First-principles data

DFT-r2SCAN predicts that Pd₂Mn₂B [Cmmm] has a formation energy of -0.16 eV atom⁻¹.
PBE0 predicts that LaZrF7 [P21] has a formation energy of -4.15 eV atom⁻¹.
DFT-r2SCAN gives Nb₂CaO₄ [Pbcm] a formation energy of -2.91 eV atom⁻¹.
DFT-r2SCAN gives BiSbS [P3m1] a formation energy of -0.21 eV atom⁻¹.
r2SCAN+rVV10 gives GaInMgSe₄ [I4̄] a formation energy of -0.91 eV atom⁻¹.
DFT-r2SCAN gives RuMn₂Hf₃O [F4̄3m] a formation energy of -1.06 eV atom⁻¹.
DFT-PBEsol gives MoW₁₉Si₄ [P4/mmm] a formation energy of -0.13 eV atom⁻¹.
r2SCAN+rVV10 gives NaHgAs [Fddd] a formation energy of -0.32 eV atom⁻¹.
DFT-r2SCAN gives magnesium dimolybdate [C2] a formation energy of -2.30 eV atom⁻¹.
r2SCAN+U gives TiZrO₃ [Cc] a formation energy of -3.28 eV atom⁻¹.
r2SCAN+U+rVV10 predicts that VSn₃O₅ [P2₁/c] has a formation energy of -1.82 eV atom⁻¹.
DFT-r2SCAN gives InTa3N6 [P21/m] a formation energy of -0.81 eV atom⁻¹.